DFT results

At the SevenNet-0 (machine-learned potential) level, InSn$_3$C$_3$N in No. 6 shows an isotropic shear modulus μ (Hill approximation) of 63.21 GPa, a modulus of elasticity (Hill average) of 165.5 GPa, a Poisson's ratio (Voigt–Reuss–Hill average) of 0.309, a Vickers hardness (empirical model) of 9.544 GPa, a polycrystalline longitudinal elastic wave velocity v$_l$ of 5.870 km/s and a polycrystalline shear wave velocity of 3.086 km/s. According to LDA, CaNi$_4$O$_8$ in No. 166 has a DOS within ~0.4 eV of E$_F$ of 0.614 states/eV per atom, a near-E$_F$ spin polarization of 29.99 % and a max. atomic spin moment m$_s$ of 1.173 Bohr magnetons. According to PBEsol, Sn4Si3C in P3m1 has a cell volume per atom of 24.1 Å³/atom. According to optB88-vdW, Sn$_2$GeSi in No. 25 has a DOS within ~0.2 eV of E$_F$ of 0.068 states/eV per atom. According to PBEsol, CoB$_2$O$_4$ in No. 15 (remark: not the ground state) has a wavenumber of the lowest-lying optical phonon at the Brillouin zone centre (negative if imaginary) of 210.4 cm⁻¹. At the mTASK level, LiCaP in No. 187 shows an electron band mass of 0.70 m0. At the PBEsol on HSE06 bands + spin-orbit coupling level, BeZnSeTe in No. 160 (remark: doubtful) shows a mobility of holes parallel to the basal plane at T = 300 K of 264.9 cm2/V·s, a c-axis hole mobility at 300 K of 81.59 cm2/V·s, a μ$_h$ along the stress axis at 300 K of 264.9 cm2/V·s and a mean hole mobility transverse to the applied stress at 300 K of 173.3 cm2/V·s. According to rVV10, Zn$_2$F$_3$I in No. 8 (remark: doubtful) has a hole effective mass m$_h$* harmonically averaged over directions of 1.129 m0.